DFT results

Q: What does HSE06 give for tetragonal HZO (HfZrO$_{4}$) (P-4m2, No. 115)?
A: The theoretical least direct gap is 6.04 eV.

Q: What does derived from G0W0 with the Bethe-Salpeter equation (from r2SCAN) give for LiAlSeBr2 (C222)?
A: The theoretical mismatch between the optical gap and 5.2 eV is 0.11 eV.

Q: What does GGA-PBE give for PuGa2Al2 (I4/mmm)?
A: The formation energy is -0.31 eV/atom.

Q: What does r2SCAN+U give for monoclinic Fe$_{5}$CrO$_{8}$ (C2/m, No. 12)?
A: The largest atomic moment is 3.92 μB, the magnetisation is 0.47 T and the lead of parallel spins over the best other order is -170 meV per magnetic atom.

Q: What does r²SCAN give for monoclinic PbCdOCl$_{2}$ (P2$_{1}$/m, No. 11)?
A: The formation energy is -1.39 eV/atom.

Q: What does r2SCAN+rVV10 give for tetragonal Ag$_{2}$InAlSe$_{4}$ (I-4, No. 82)?
A: The theoretical band gap is 1.03 eV.

Q: What does r²SCAN give for cubic CsBa$_{2}$Tl (Fm-3m, No. 225)?
A: The formation energy is -0.15 eV/atom.

Task: estimate the r2SCAN+rVV10 result for rhombohedral Ag$_{2}$SnBr$_{6}$ (R-3, No. 148).
Answer: density 5.31 g/cm³ and cohesive energy 2.68 eV/atom

Task: estimate the r²SCAN result for tetragonal ScVGe (I4/mmm, No. 139).
Answer: density 5.48 g/cm³, cohesive energy 4.85 eV/atom and states at Fermi level 0.64 per eV per atom

Task: estimate the r²SCAN result for cubic Li$_{2}$AlGe (F-43m, No. 216).
Answer: net magnetic moment 0.00 μB/atom

Task: estimate the HSE06 result for orthorhombic cobalt oxyhydroxide (CoO(OH)) (P2$_{1}$2$_{1}$2$_{1}$, No. 19).
Answer: theoretical least direct gap 3.39 eV

Task: estimate the GGA-PBE result for GdCuZn (Imm2).
Answer: shear modulus 21.3 GPa and Young's modulus 58 GPa

Q: What does Boltzmann equation in PET-MAD (on a structure that the potential relaxed and DFT didn't) give for cubic thallium(III) bromide (TlBr$_{3}$) (I4$_{1}$32, No. 214) (temperature: 300)?
A: The free path beyond which half of the heat is carried at 300 K by the Boltzmann equation in a learned potential is 10.2 nm.

Task: estimate the GGA-PBE result for tetragonal AuUS (P4/nmm, No. 129).
Answer: net magnetic moment 0.97 μB/atom

Task: estimate the r²SCAN result for orthorhombic U$_{2}$Co$_{5}$B$_{4}$ (Fmmm, No. 69).
Answer: largest atomic moment 1.11 μB, magnetisation 0.41 T, size of the spin polarisation at Fermi level 45 % and lead of parallel spins over the best other order 11 meV per magnetic atom

Q: What does r²SCAN give for CsRbCr2Cl6 (P21)?
A: The theoretical least direct gap is 1.69 eV.

Q: What does r2SCAN+rVV10 give for cubic rubidium hexachlorostannate (Rb$_{2}$SnCl$_{6}$) (Fm-3m, No. 225)?
A: The density is 3.32 g/cm³, the energy above competing phases is -162 meV/atom and the cohesive energy is 3.28 eV/atom.

Task: estimate the r²SCAN result for hexagonal Pr$_{3}$ScBi$_{5}$ (P6$_{3}$/mcm, No. 193).
Answer: formation energy -0.95 eV/atom

Q: What does GGA-PBE give for Rb2LiNdH5 (P4/nmm)?
A: The volume is 17.6 Å³/atom.

Task: estimate the r²SCAN result for rhombohedral barium hexafluororhodate(IV) (BaRhF$_{6}$) (R-3m, No. 166).
Answer: theoretical band gap 0.39 eV

Q: What does r²SCAN give for grimaldiite (chromium oxyhydroxide) (R-3m, No. 166)?
A: The largest atomic moment is 2.41 μB, the magnetisation is 0.00 T and the lead of parallel spins over the best other order is -19 meV per magnetic atom.

Q: What does r²SCAN give for rhombohedral lutetium scandate (LuScO$_{3}$) (R3c, No. 161)?
A: The formation energy is -3.82 eV/atom.

Q: What does r2SCAN+rVV10 give for tetragonal zinc silicon nitride (ZnSiN$_{2}$) (I-42d, No. 122)?
A: The net magnetic moment is 0.00 μB/atom.

Task: estimate the r²SCAN result for Ba2Ca3Fe2H13 (R3m).
Answer: formation energy -0.51 eV/atom

Q: What does HSE06 give for rhombohedral WTeO$_{6}$ (R-3, No. 148)?
A: The theoretical band gap is 3.45 eV.

Task: estimate the r²SCAN result for monoclinic La$_{2}$LuTiO$_{6}$ (P2$_{1}$/c, No. 14).
Answer: largest atomic moment 0.62 μB, magnetisation 0.09 T and lead of parallel spins over the best other order 1 meV per magnetic atom

Task: estimate the HSE06 result for tetragonal Cs2BiInI6 (cesium bismuth indium iodide) (I4/m, #87).
Answer: theoretical band gap 0.96 eV

Task: estimate the r²SCAN result for orthorhombic iridium disulfide (IrS$_{2}$) (Pnma, No. 62).
Answer: net magnetic moment 0.00 μB/atom

Q: What does r2SCAN+rVV10 give for PaOCl3 (C2/m)?
A: The volume is 25.4 Å³/atom.

Q: What does r²SCAN give for orthorhombic Cs$_{2}$ZnSiO$_{4}$ (Cmc2$_{1}$, No. 36)?
A: The volume is 18.5 Å³/atom.

Task: estimate the r²SCAN result for orthorhombic Cs$_{3}$ScSb$_{2}$ (Ibam, No. 72).
Answer: formation energy -0.79 eV/atom

Task: estimate the r²SCAN result for hexagonal Al$_{4}$SiC$_{4}$.
Answer: density 3.03 g/cm³, energy above competing phases 51 meV/atom and cohesive energy 5.69 eV/atom
Experiment gives Al4SiC4 (P63mc) a density of 3.03 g/cm³ (hexagonal).